At the r2SCAN+rVV10 level, an isolated slab of 6 cation layers cleaved from bulk rutile SnO2 (P42/mnm) along the (100) plane (2×1 slab, +1 O (as peroxide) per surface per 30 Å² cell) (remark: not checked against measurements) shows an average bond length of surface peroxide O bonded to 2 cations of 2.14 Å and a Bader charge of surface peroxo-O coordinated by 2 cations, averaged of -0.71 e.